First-principles data

TiSi (Pnma), interstitial I, another low site, I takes a site of Si and pushes that atom out, I next to 7 Ti and 3 Si, host Si displaced off the lattice sites, 0.24 Å from the nearest ideal Si site; DFT-r2SCAN; minimum I-Ti distance: 2.56 Å; minimum I-Si distance: 2.76 Å
TiC (Fm-3m), I trapped at a vacancy of C, I next to 6 Ti and 12 C; DFT-r2SCAN; minimum I-Ti distance: 2.46 Å; minimum I-C distance: 3.09 Å; distance from I to the nearest ideal C lattice site (vacant): 0.00 Å